Crystal; System; Theory; Remark; Height of the -2/-3 charge-state transition level above the valence band maximum of monoclinic HfO2 [eV]
an O vacancy with added F near the interface of monoclinic HfO2(001) on amorphous SiO2; 0.5 Å into the monoclinic HfO2 from interface 2; HSE06; "one site in one model; one charge is only metastable; includes a wider rearrangement of the stack; this method missed its lab check"; 6.21